Computed values

Task: estimate the DSH result for neutral V_La in LaBiO2Te in I4mm (supercell of 25 atoms) (remark: doubtful: the cell, or its vacuum, may be too small for this result).
Answer: computed widest gap in the density of states around E_F 0.794 eV, computed HOMO-LUMO gap 0.794 eV and largest on-site spin moment 0.317 μB

Q: What does MACE-MPA-0 (machine-learned potential) give for SrIr2Si2 in P4/nmm?
A: The frequency of the lowest Γ-point optical mode (negative values denote imaginary frequencies) is 57.98 cm-1.

Task: estimate the DFT-PBEsol result for SrRhAs in P213.
Answer: Poisson's ratio (Voigt–Reuss–Hill average) 0.400, longitudinal wave velocity of the polycrystalline aggregate 4.061 km/s, isotropic aggregate V_S 1.655 km/s and Θ_D (elastic) 197.0 K

Q: What does r2SCAN+D3(BJ) give for Ca substituting for Y in CsYZnTe3 in Cmcm (1 in 6) (remark: doubtful: it includes the strain energy of another functional's geometry)?
A: The ΔE_sub is 1.2 eV.

Q: What does DFT-PBEsol give for BaRuIn3 in R-3m?
A: The density of states within about 0.4 eV of the Fermi energy is 0.535 states/eV per atom.

Q: What does DFT-PBEsol give for Sc6ReO12 in R-3?
A: The V/N is 11 Å^3/atom.

Q: What does PET-MAD-S 1.6 (machine-learned potential) give for PtPd2Te6 in R-3?
A: The G_H is 22.55 GPa, the E_Hill is 57.07 GPa, the elastic stiffness c11 is 105.6 GPa, the elastic stiffness c12 is 38.76 GPa, the elastic stiffness c13 is 24.94 GPa and the elastic stiffness c33 is 35.96 GPa.

Q: What does PET-MAD-S 1.6 (machine-learned potential) give for Y2Al3S6 in C2?
A: The bulk modulus B_0 is 55 GPa.

Task: estimate the DFT-r2SCAN result for a (110) slab of ScAuZnIn in F-43m (11.7 Å thin film).
Answer: E_surf 0.9 J/m^2

Q: What does PET-OMat-S (machine-learned potential) give for Zr4Ti4Cu3Ag in Cm?
A: The E_form is -0.1 eV/atom.

Task: estimate the DFT-PBEsol result for the (100) surface of Ni7GaAs2 in I4/mmm (5.4 Å film) (remark: doubtful: the cells may differ in a second way, such as a distortion that only some of them made, so their differences needn't come from the stated change).
Answer: E_surf 1.8 J/m^2

Q: What does DFT-r2SCAN give for neutral Cu_i in La2BiFeO6 in R3 (supercell of 30 atoms) (remark: doubtful)?
A: The computed widest gap in the density of states around E_F is 0.881 eV.

Task: estimate the DFT-r2SCAN result for Co_Fe (site 3 of 3) in Fe3PdNi4 in Pmma (sublattice concentration 1/12).
Answer: density of states within about 0.4 eV of the Fermi energy 0.661 states/eV per atom, spin polarisation near the Fermi level -58.77 %, M_tot per cell 47.18 μB and largest on-site spin moment 3.193 μB

Task: estimate the r2SCAN+rVV10 result for B2 CoGa in Pm-3m.
Answer: density of states within about 0.4 eV of the Fermi energy 0.573 states/eV per atom

Task: estimate the DFT-PBEsol result for Ca2Mg6Y in P6/mmm.
Answer: G_H 17.39 GPa, E_Hill 44.05 GPa, elastic stiffness c11 70.61 GPa, elastic stiffness c12 21.82 GPa, elastic stiffness c13 14.56 GPa and elastic stiffness c33 47.13 GPa

Q: What does DFT-PBEsol give for FeAl5 in I4/mcm?
A: The density of states within about 0.4 eV of the Fermi energy is 0.616 states/eV per atom.

Q: What does DFT-PBEsol give for Si_Ga (10-fold site) in ScIr2Ga4 in R-3m (sublattice concentration 1/16)?
A: The density of states within about 0.4 eV of the Fermi energy is 0.427 states/eV per atom.

Q: What does DFT-r2SCAN give for MnAu8Cu2 in C2/m?
A: The E_form is -0.1 eV/atom.

Task: estimate the DFT-r2SCAN result for a (100)-oriented film of Y2Ge3N4O3 (slab thickness of about 8 Å, indexed in the ordered cell, N atoms nearest the surface replaced with Sb).
Answer: conduction band minimum below the vacuum level 3.9 eV

Task: estimate the MS-B86bl result for neutral Ta_Hf in Hf2Ta3NbC6 in P-1 (vs. pure elements, 24 atoms/cell) (remark: doubtful: it includes the strain energy of another functional's geometry).
Answer: energy of formation 1.0 eV

Task: estimate the DFT (LDA) result for Ga substituting for Ge in KGeCl3 in P21/m (1 in 6) (remark: doubtful: it includes the strain energy of another functional's geometry).
Answer: ΔE_sub 0.3 eV

Task: estimate the DFT (LDA) result for Cl_Se (next to 2 Cd and 2 Hg) in Cd2HgSe2Te in Cm (sublattice concentration 1/12) (remark: doubtful: it includes the strain energy of another functional's geometry).
Answer: ΔE_sub -0.1 eV

Q: What does r2SCAN50 give for neutral Li_i in Ca3STe2 in P-3m1 (supercell of 24 atoms)?
A: The computed HOMO-LUMO gap is 0.000 eV.

Task: estimate the DFT-r2SCAN result for the (010) surface of Rb2PdO2 in Cmc21 (11.2 Å film).
Answer: ionization potential (IP) 1.9 eV